Calculated properties

Task: estimate the rev-vdW-DF2 result for the (10-10) surface of magnesium silicide (Mg2Si) (P-62m) (6.1 Å film) (remark: doubtful: it includes the strain energy of another functional's geometry).
Answer: surface energy 1.04 J m-2